Calculated properties

amorphous Ga-Zn oxide (Ga:Zn = 1:5), Zn atom (bonded to 4 O; 2.36 Å from the defect) at an O vacancy (charge 0; the missing O was bonded to 1 Ga and 3 Zn; nearest metals Zn at 1.6 Å, Ga at 1.6 Å, Zn at 2.4 Å, Zn at 2.4 Å and Ga at 3.2 Å) by LAK on r2SCAN geometries (remark: such values missed their lab check; a learned potential made the glass) → ⁶⁷Zn C_Q 32.8 MHz